Simulation summary

| Formula | Space group | Functional | Nearest neighbours (Pt–Cu) [Å] | Nearest neighbours (Pt–Pt) [Å] | Nearest neighbours (Ca–Pt) [Å] | Nearest neighbours (Ca–Cu) [Å] |
|---|---|---|---|---|---|---|
| Cu2Pt7Ca3 | R-3m | r2SCAN meta-GGA | 2.57 | 2.67 | 3.10 | 3.11 |